{"compound": "hydroxylated α-cristobalite SiO₂(101) (single silanols, 4.9 OH/nm²)", "system": "band of the bend of OH bonded to Si (the lower in wavenumber of 2 such; 2 modes per cell) at the reacting site before the step O-Ru(C5H5)* + HCOOH → O-Ru(O2CH)* + CpH (earlier: RuCp2 binds at O-H and loses Cp as CpH), simulation cell of 1.6 nm²", "method": "GGA-PBEsol", "remark": "not checked against measurements", "integrated IR absorption intensity per cell, polarised along the surface normal [km/mol]": 18}